Simulation summary

Compound, Symmetry, Case, Functional, Result
C10H8N6, "P21/c, no. 14", under +1.12% shear between [100] and [010], HSE06+D3, average distance from each atom to its closest neighbor 1.158 Å; minimum first-shell coordination distance d_min of C 1.076 Å; longest center-to-vertex distance in the C coordination polyhedron 1.445 Å
Fr4ZnP2 (francium zinc phosphide), "R-3m, no. 166", cell parameters taken from Fr4CdP2, DFT (r2SCAN), average distance from each atom to its closest neighbor 3.118 Å; ⟨d⟩ from the Zn site to its 2 NNs 2.219 Å